Calculated properties

| Crystal | Case | Functional | Remark | Result |
|---|---|---|---|---|
| amorphous HfO2 on an amorphous SiO2 substrate | interstitial H (charge -1; 3.0 Å into the amorphous SiO2 from the interface; nearest its centre are H at 0.0 Å, Si at 1.5 Å and O at 2.4 Å) in a stack | PBEsol on HSE06 geometries | atoms' shifts narrowly missed their lab check; one small model of the interface; includes a wider rearrangement of the stack | initial-state Hf 4f binding-energy shift caused by the defect (one atom 3.7 Å from the defect's centre) 0.03 eV; initial-state Si 2p binding-energy shift caused by the defect (one atom 3.8 Å from the defect's centre) 0.43 eV; initial-state O 1s binding-energy shift caused by the defect (one atom 3.8 Å from the defect's centre) -0.07 eV; initial-state O 1s binding-energy shift caused by the defect (one atom 3.9 Å from the defect's centre) -0.02 eV |
| amorphous HfO2 between TiN(001) electrodes with 5.2 more O per nm² | Si on Hf's site (3.1 Å into the amorphous HfO2 from the electrode's outer plane; nearest its centre are Si at 0.0 Å, O at 1.7 Å and O at 1.7 Å) in a stack | PBEsol on r2SCAN geometries | atoms' shifts narrowly missed their lab check; one small model of the interface; the stack has a lower, rebuilt form | initial-state Hf 4f binding-energy shift caused by the defect (one atom 3.2 Å from the defect's centre, the higher in value of 2 sorts there) 0.21 eV; initial-state O 1s binding-energy shift caused by the defect (one atom 3.2 Å from the defect's centre) -0.30 eV; initial-state O 1s binding-energy shift caused by the defect (one atom 3.4 Å from the defect's centre) 0.14 eV; initial-state Ti 2p binding-energy shift caused by the defect (one atom 3.4 Å from the defect's centre, the lower in value of 2 sorts there) 0.05 eV; initial-state Ti 2p binding-energy shift caused by the defect (one atom 3.4 Å from the defect's centre, the higher in value of 2 sorts there) 0.20 eV; initial-state O 1s binding-energy shift caused by the defect (one atom 3.5 Å from the defect's centre) -0.28 eV |
| a-HfO2 on monolayer MoS2 | O dangling bond (backed by one Hf) (charge -1; 2.0 Å into the amorphous HfO2 from the interface; nearest its centre are O at 0.0 Å, Hf at 1.9 Å and Hf at 2.1 Å) in a stack | PBEsol on HSE06+D3(BJ) geometries | atoms' shifts narrowly missed their lab check; one small model of the interface | initial-state Hf 4f binding-energy shift caused by the defect (one atom 3.6 Å from the defect's centre, the higher in value of 2 sorts there) -0.06 eV; initial-state S 2p binding-energy shift caused by the defect (one atom 3.9 Å from the defect's centre) -0.08 eV; initial-state Hf 4f binding-energy shift caused by the defect (one atom 3.9 Å from the defect's centre) -0.13 eV; initial-state O 1s binding-energy shift caused by the defect (one atom 4.0 Å from the defect's centre) -0.20 eV |